Computed values

| formula | symmetry | theory | ΔE_f [eV atom⁻¹] |
|---|---|---|---|
| Hf₃Se₂ | I4/mmm, no. 139 | r²SCAN+rVV10 | -1.1 |